Simulation summary

Task: estimate the r2SCAN+rVV10 result for a C atom (in C2H6GaO; bonded to 3 H and C) of the adsorbed product of the step O-GaEt2* + H2O → O-GaEt(OH)* + C2H6 (earlier: GaEt3 binds at O-H and loses Et as C2H6) on α-cristobalite SiO2(101) with 4.9 single silanols per nm² (coverage 0.61 per nm²) (remark: the product may have lower forms).
Answer: bond length C-H 1.09 Å, bond length C-C 1.53 Å and height above the adsorbate-free surface's top heavy atom 1.7 Å